Simulation summary

Formula, System, Functional, Remark, A_iso(¹⁷⁷Hf) [MHz], ¹⁷⁷Hf dipolar HFC A_dip (A∥ = A_iso + 2A_dip) [MHz]
ferroelectric orthorhombic HfO2, "Si–O complex (Si_Hf–O_i), charge -1, spin 1/2, about C1 symmetry, nucleus: Hf with 8 O at 2.08 to 2.36 Å, 2.13 Å from the atom with the most spin", DD-PBE0 on HSE06 geometries, this charge is never the stable one; the electron may be partly the host's own; the isotropic part lacks core polarization, -18.2, -0.60